According to DFT-r2SCAN, Si substituting for Al (4-fold site) in ScAl3C3 (space group P63/mmc) (1 in 18) has an energy of substitution of 0.62 eV.

According to DFT-r2SCAN, Bi on the Ta site (Bi_Ta) in TaTe₄ (space group C2/c, No. 15) (1-in-6 replacement) (remark: doubtful: it includes the strain energy of another functional's geometry) has an energy of substitution of 2.10 eV.

According to DFT-r2SCAN, W on the Ti site (W_Ti) in ordered Zr₀.₅Ti₀.₅N (space group R3̄m, No. 166) (1-in-7 replacement) has an energy of substitution of 3.65 eV.

According to PBE+D3(BJ), P substituting for S (next to 3 Mo) in TiMoS4 (space group P-6m2) (1 in 16) has an energy of substitution of 1.71 eV.